r²SCAN+D4 run on Ga3AsSb2(11-20) slab (#156), t_film = 6.4 Å finished: ionization energy = 4.95 eV
DFT (LDA) run on CsRbGeF6 (F-43m), (110) surface, 12.7 Å film finished: ionization energy = 8.36 eV
SevenNet-0 (machine-learned potential) run on RuNi (#12) finished: formation energy = 0.10 eV/atom
PBE0@PBE run on Cd2STe (R3m), (11-20) surface, 8.9 Å film finished: calculated smallest direct gap = 2.754 eV
DFT-PBEsol run on sudburyite (palladium monoantimonide), (10-10)-oriented surface, t_film = 10.6 Å finished: density of states within about 0.2 eV of the Fermi level = 0.586 states/eV per atom
DFT-PBEsol run on copper (Cu) (#225), (0 0 1)-oriented surface, t_film = 5.4 Å (remark: doubtful) finished: density of states within about 0.2 eV of the Fermi level = 0.361 states/eV per atom
DFT-PBE run on CoAl2(0 0 1) slab (#139), t_film = 4.1 Å finished: density of states within about 0.2 eV of the Fermi level = 1.371 states/eV per atom
DFT (LDA) run on ordered Sn0.25Ge0.75(11-20) slab (#156), H-capped slab of thickness 10.4 Å finished: electron affinity = 3.69 eV
DFT-PBE run on ordered Si0.5Ge0.5O2 (#65), neutral Ge vacancy, 24 atoms/cell finished: mean outward shift of the defect site's first shell of neighbours = 0.080 Å, largest shift of a host atom = 0.137 Å
DFT-PBE run on KSbSe2(0 0 1) slab (#13), t_film = 12.5 Å finished: mean distance to the nearest neighbour = 2.756 Å, distance between the film's outermost nuclei = 9.793 Å, shortest distance between two atoms = 2.511 Å
DFT-PBEsol run on Zn5S3Se2 (C2), (100) surface, 13.0 Å film finished: ionization energy = 5.73 eV
r²SCAN+rVV10 run on SnGeBi4S8 (C2/m), sheet, 1 layer (remark: doubtful: it includes the strain energy of another functional's geometry) finished: formation energy = -0.40 eV/atom
PBE+D3(BJ) run on covellite copper(II) sulphide finished: density of states within about 0.4 eV of the Fermi level = 0.309 states/eV per atom
DFT-r2SCAN run on ordered PtGe0.5Si0.5 (#99), neutral Ge on the Pt site (next to 4 Ge and 2 Si), vs. pure elements, 32 atoms/cell (remark: doubtful: it includes the strain energy of another functional's geometry) finished: formation energy = 4.09 eV
PBE+D3(BJ) run on ordered BiSbSe1.5S1.5 (#8), atomically thin sheet, 1L finished: cleavage energy = 0.39 J/m2
DFT-PBE run on bismuth oxyselenide (Bi2O2Se) (#139), (1 0 1)-oriented surface, t_film = 11.2 Å finished: mean distance to the nearest neighbour = 2.367 Å, distance between the film's outermost nuclei = 9.777 Å, shortest distance between two atoms = 2.182 Å
DFT-r2SCAN run on paraelectric LiNbO3 (R-3c) finished: calculated band gap = 2.89 eV; vs measured: LiNbO3 (R3c): optical gap 3.72 eV (single crystal, undoped)
HSEsol run on LiAgF2(1 1 0) slab (#31), t_film = 8.5 Å finished: calculated band gap = 3.20 eV
SevenNet-0 (machine-learned potential) run on InGa3O6 (R3), Ge substituting for Ga (site 3 of 3), 1 in 12 finished: substitution energy = 1.14 eV
DFT-PBE run on elemental bismuth (Bi), (11-20)-oriented slab, with a thickness of about 12 Å finished: lattice constant a = 4.830 Å, lattice constant b = 6.663 Å, mean distance to the nearest neighbour = 3.001 Å, height between the outermost atoms = 8.790 Å
DFT-PBEsol run on Mg2AlB6 (P6/mmm), neutral N interstitial, 36-atom cell finished: density of states within about 0.4 eV of the Fermi level = 0.145 states/eV per atom
PBE+D3(BJ) run on ZrTiSn2S8 (P3m1), Ga substituting for Sn (site 2 of 2), 1 in 6 (remark: doubtful: the moment doesn't fit the electron count, so bands are partly filled on this k-mesh) finished: net spin moment of the cell = 0.810 μB, largest spin moment on one atom = 0.076 μB
LDA (VWN) run on O1-nickel(IV) oxide (#164) finished: calculated smallest direct gap = 0.899 eV
PBE+D3(BJ) run on ordered In0.5Ga0.5S0.25Se0.75 (#156), Pb replacing In (site 1 of 2), 25% Pb doping finished: lattice constant a = 3.846 Å, lattice constant c = 16.21 Å, mean distance from the doped site to its 4 nearest neighbours = 2.944 Å, change in volume per atom = -0.613 %